Computed values

harmonic transition-state theory on r2SCAN+rVV10//rev-vdW-DF2 run on the reaction MoOBr3* → MoOBr2* + Br* on Mo(110) precovered with 8.9 C per nm², 1.12 nm² cell (remark: the same calculation in rev-vdW-DF2 missed its lab check on clean surfaces' barriers; the surface itself rearranges; the layer rearranges into a higher form than its reference, and a lower one may exist; an adsorbed state may be short-lived; the layer rearranges into a lower form than its reference; the layer has a lower arrangement that the search missed; may include a further rebuilding of the surface) finished: 300 °C reverse rate constant per site at unit coverages, log10(k/s⁻¹) = 2.4